Calculated properties

crystal & space group & theory & result & experiment \\
\hline
chalcopyrite AgGaTe₂ & - & HSE06 with spin-orbit coupling & calculated energy band gap 0.9 eV & band gap 1.32 eV (chalcopyrite, direct) \\
TlTcO3 & Pm-3m & r²SCAN & enthalpy of formation -1.3 eV atom⁻¹ & - \\
rhombohedral Ge1 Sc2 Te1 & R3̄m, rhombohedral & r2SCAN+rVV10 & incompressibility 74 GPa & - \\
triclinic Ca1 Ge1 O5 Zr1 & P1̄, triclinic & r²SCAN & phonon thermal conductivity κ_ph in the direction where it is highest, from the Boltzmann equation with r2SCAN at 300 K 3.17 W m-1 K-1 & - \\